Simulation summary

DFT-PBEsol gives monoclinic Bi₂IS₄Sc (C2/m) a mean Sc-site bond distance (CN = 6) of 2.591 Å. r²SCAN+rVV10 gives trigonal Hf₄Se₈Te₂Zr (P3m1) a mass density of 7.095 g/cm³, an avg. NN distance rNN of 2.700 Å, a cell length a of 3.798 Å, a c-axis length of 31.70 Å and a mean Zr-site bond distance (CN = 6) of 2.696 Å. GLLB-SC gives monoclinic C₆N₆O₃ (P2₁) (pressurized to 2 GPa) (remark: doubtful) an electron effective mass m* of 2.51 m_e. DFT-HSE06 gives CuMgAlSe3 (Cm) (on the lattice of CuCdAlSe3) a computed band gap Eg of 1.77 eV. GW (G0W0 from PBE) gives tetragonal BGeLiO₄ (I4̄) (+1% biaxial strain in (110), no Poisson relaxation) a computed band gap Eg of 7.42 eV. DFT-PBEsol gives cubic AlCoNbNi (P4̄3m) an average volume per atom of 12.9 Å^3/atom. Experimentally, Pd0.5Co0.5 (alloy) at ambient pressure has a band gap of 0 eV (metallic, no gap). DFT (LDA) predicts that rhombohedral CoPd (R3̄m) (pressurized to 10 GPa) has a computed band gap Eg of 0.00 eV. PET-OMAD-S (machine-learned potential) predicts that tetragonal Cd₂SbZr (I4̄m2) (using the ZrZn₂Sb cell parameters) has a Voigt–Reuss–Hill shear modulus of 75.33 GPa, a VRH Young's modulus of 198.8 GPa, a c11 of 253.4 GPa, a c12 of 193.4 GPa, a c13 of 126.8 GPa and a c33 of 258.4 GPa. DFT-r2SCAN predicts that orthorhombic CdMgTe₂ (Amm2) (under uniaxial strain of +3% in the [010] direction, other dimensions fixed) has an absorption edge at α = 10 μm⁻¹ of 2.786 eV, a 589 nm reflectivity of 22.28 %, a refractive index at a wavelength of 589 nm of 2.776, a k at 589 nm of 0.172, a refractive index at a wavelength of 193 nm of 1.699 and a k at 193 nm of 2.486. HSE12 gives monoclinic AgPd₂Sr₂ (C2/c) a density of states within about 0.2 eV of the Fermi energy of 0.256 states/eV per atom. evGW@r²SCAN predicts that tetragonal BMg₃N₃ (P4/mmm) ((100) in-plane biaxial strain of +0.75%) has a computed band gap Eg of 2.04 eV. MEAM (force field) predicts that cubic MnNi₁₅ (Pm3̄m) has a lowest optical phonon frequency at Γ (imaginary shown as negative) of -107.0 cm^-1. PBEsol+DMFT predicts that SrNbSb2 (R-3m) has a largest paramagnetic-state d-shell local moment at long times of 0.421 μB, a largest equal-time local magnetic moment of any d shell of 1.830 μB and a mass enhancement m*/m of 1.290. SOGGA gives orthorhombic Ba₂CuGa₄Ir (Amm2) (remark: doubtful: it includes the strain energy of another functional's geometry) an E_form of -0.42 eV/atom. rev-vdW-DF2 predicts that monoclinic HfMoTe₈Zr₂ (C2/m) has an average volume per atom of 28.2 Å^3/atom. DFT (LDA) predicts that trigonal Al₂As₅In₄N (P3m1) (pressurized to 1.5 GPa) has a computed band gap Eg of 0.00 eV. PET-OMat-S (machine-learned potential) predicts that α-Pt₂Si ((100) in-plane biaxial strain of +1.2%) has a strain energy per atom of 2.502 meV per atom and an average in-plane stress (tensile positive) of 2.170 GPa. B3PW91 predicts that triclinic O₇Sb₄Se (P1̄) has a computed min. direct gap of 1.414 eV. DFT-r2SCAN predicts that MnBi2FeO6 (R-3) has an average volume per atom of 11.9 Å^3/atom. DFT-r2SCAN gives orthorhombic Rb₂Sb₂Si (Ibam) ((010) in-plane biaxial strain of -0.5%) a strain energy per atom of 0.296 meV per atom and an average in-plane stress (tensile positive) of -0.239 GPa. PET-OMat-S (machine-learned potential) gives tetragonal Al₅Mn₄Ni (P4/mmm) a lowest optical phonon frequency at Γ (imaginary shown as negative) of 88.30 cm^-1. DFT-HSE06 predicts that orthorhombic CSi₆Sn₃ (Imm2) (remark: doubtful: the k-mesh, or the interpolation on it, may be too coarse) has a density of states within about 0.2 eV of the Fermi energy of 0.081 states/eV per atom. DFT-PBEsol predicts that trigonal C₆Si₂Ta₃Ti (P3m1) has an E_form of 0.01 eV/atom. In experiments on Fe (cubic), the saturation moment per atom is 2.22 μB (low temperature). DFT-PBEsol predicts that Fe (Fm-3m) (remark: doubtful) has a magnetic moment of 0.42 μB/atom.